Computed values

A ruthenium atom occupying a tantalum lattice site (Ru_{Ta}) in cubic Laves phase Co2Ta (1 out of 8) was studied in mBEEF, where its density of states within about 0.4 eV of the Fermi energy equals 1.059 states/eV per atom, its spin polarization near EF equals -8.15 %, its total magnetic moment per cell equals 21.74 μB and its maximum site-projected spin moment equals 1.505 μB.
A thallium atom occupying an aluminum lattice site (Tl_{Al}) in V-phase AlSc2Si2 (1 out of 6) was studied in MS-B86bl, where its density of states within about 0.4 eV of the Fermi energy equals 0.369 states/eV per atom.
A lutetium atom occupying an yttrium lattice site (Lu_{Y}) in Zn3Ni2Y (space group P6/mmm, hexagonal) (1 out of 6) was studied in r2SCAN+SOC, where its density of states within about 0.4 eV of the Fermi energy equals 0.564 states/eV per atom.
A tungsten atom occupying a tantalum lattice site (W_{Ta}) in Co3Ta (space group I4/mmm, tetragonal) (1 out of 8) was studied in PBEsol, where its density of states within about 0.4 eV of the Fermi energy equals 1.206 states/eV per atom, its spin polarization near EF equals -25.05 %, its total magnetic moment per cell equals 15.22 μB and its maximum site-projected spin moment equals 0.908 μB.
La2PdZn4Ga3 (space group P-4m2) was studied in PBEsol, where its density of states within about 0.4 eV of the Fermi energy equals 0.474 states/eV per atom.
Within r2SCAN+SOC, Ti3MgC (space group Pm-3m, cubic) is found to have a density of states within about 0.4 eV of the Fermi energy of 0.580 states/eV per atom.
Within r²SCAN, Cs substituting for Ra in RaAs3 (space group C2/m) (1 in 8) is found to have a density of states within about 0.4 eV of the Fermi energy of 0.122 states/eV per atom.
Within AM05, a silver atom occupying a palladium lattice site (Ag_{Pd}) (site 4 of 4) in AuPd8Y3 (space group Cm, monoclinic) (1 out of 24) (remark: doubtful: the cells may differ in a second way, such as a distortion that only some of them made, so their differences needn't come from the stated change) is found to have a density of states within about 0.4 eV of the Fermi energy of 0.484 states/eV per atom.
Within HSE06, Hg2Yb (space group P6/mmm, hexagonal) is found to have a density of states within about 0.4 eV of the Fermi energy of 0.378 states/eV per atom.
Within r2SCAN+rVV10, Ag substituting for Mg (site 2 of 3) in Mg5RhCu4 (space group P4/mmm) (1 in 20) is found to have a density of states within about 0.4 eV of the Fermi energy of 0.289 states/eV per atom.
A neutral vacancy on the aluminum sublattice (V_{Al}) (6-fold site) in Al7Cu2Sc3 (space group C2/m, monoclinic) (calculated in a cell of 36 atoms) was studied in r2SCAN-L, where its density of states within about 0.4 eV of the Fermi energy equals 0.475 states/eV per atom.
Within HSEsol, a neutral barium-on-strontium antisite (Ba_{Sr}) in CaSrBa2 (space group F-43m, cubic) (calculated in a cell of 32 atoms) is found to have a density of states within about 0.4 eV of the Fermi energy of 1.223 states/eV per atom.